formula, space group, method, result
V(PO₄)(OH), C2/c, hybrid DFT (HSE06), maximum absolute local magnetic moment on V (atomic-sphere integration) 0.81 μ_B
Ac₄NiGa₃O₁₂, I4/mmm, hybrid DFT (HSE06), maximum absolute local magnetic moment on Ni (atomic-sphere integration) 0.91 μ_B
Ag₃PdBr₈, R3̄m, hybrid DFT (HSE06), maximum absolute local magnetic moment on Br (atomic-sphere integration) 0.18 μ_B; maximum absolute local magnetic moment on Ag (atomic-sphere integration) 0.14 μ_B
Cs₃PtO₂, Pnnm, hybrid DFT (HSE06), maximum absolute local magnetic moment on Pt (atomic-sphere integration) 0.43 μ_B; maximum absolute local magnetic moment on O (atomic-sphere integration) 0.21 μ_B
CeIrSb, Pnma, hybrid DFT (HSE06), maximum absolute local magnetic moment on Ce (atomic-sphere integration) 0.97 μ_B
La₅V₂O₁₂, C2, hybrid DFT (HSE06), maximum absolute local magnetic moment on V (atomic-sphere integration) 0.76 μ_B
Pb₃Cu₃(PO₄)₄, C2/c, hybrid DFT (HSE06), maximum absolute local magnetic moment on Cu (atomic-sphere integration) 0.79 μ_B
BaSbTeO6, P312, hybrid DFT (HSE06), maximum absolute local magnetic moment on Te (atomic-sphere integration) 0.14 μ_B; maximum absolute local magnetic moment on O (atomic-sphere integration) 0.12 μ_B
Y₄MgRh₃O₁₂, P1̄, hybrid DFT (HSE06), maximum absolute local magnetic moment on Rh (atomic-sphere integration) 0.50 μ_B
Ba₃Ti₂NbO₉, P3̄m1, hybrid DFT (HSE06), maximum absolute local magnetic moment on Ti (atomic-sphere integration) 0.26 μ_B; maximum absolute local magnetic moment on Nb (atomic-sphere integration) 0.14 μ_B
BaPd6O12, C2/m, hybrid DFT (HSE06), maximum absolute local magnetic moment on Pd (atomic-sphere integration) 0.32 μ_B; maximum absolute local magnetic moment on O (atomic-sphere integration) 0.11 μ_B
K₂BP₂O₈, I4̄2d, hybrid DFT (HSE06), maximum absolute local magnetic moment on O (atomic-sphere integration) 0.18 μ_B